First-principles data

alpha-Al₂O₃, pair made of substitutional Si on the Al site and substitutional Ge on the Al site, charge +1, spin 1/2, about C1 symmetry, nucleus: Al with 6 O at 1.84 to 2.00 Å, 3.43 Å from the atom with the most spin
functional: HSE
remark: this charge is never the stable one; the isotropic part lacks core polarization
smallest-magnitude principal component of A(²⁷Al): 6.12 MHz
²⁷Al principal hyperfine constant A_ii (middle in magnitude): 6.39 MHz
largest-magnitude principal value of the ²⁷Al hyperfine tensor: 9.13 MHz

wurtzite AlN (P6₃mc), pair made of substitutional Sc on the Al site and substitutional Hf on the Al site, charge 0, spin 1/2, about C1 symmetry, nucleus: Al with 4 N at 1.88 to 1.89 Å, 5.32 Å from the atom with the most spin
functional: HSE
remark: the isotropic part lacks core polarization
smallest-magnitude principal component of A(²⁷Al): 17.2 MHz
²⁷Al principal hyperfine constant A_ii (middle in magnitude): 17.2 MHz
largest-magnitude principal value of the ²⁷Al hyperfine tensor: 19.8 MHz